Computed values

Calculations on Sc2Mn2Fe3CoC2 (Fmmm, #69) with DFT-PBEsol yield an energy of mixing ΔE_mix (reference states: ScMnCo2C and ScMnFe2C, both in space group P4/mmm) of -3.670 meV per atom, a Hill shear modulus of 105.4 GPa, a Young's modulus (Voigt–Reuss–Hill average) of 269.5 GPa, a highest Γ-point phonon frequency of the simulation cell of 731.6 1/cm, a Poisson's ratio (Voigt–Reuss–Hill average) of 0.279 and a longitudinal acoustic velocity (polycrystalline average) of 7.089 km s⁻¹.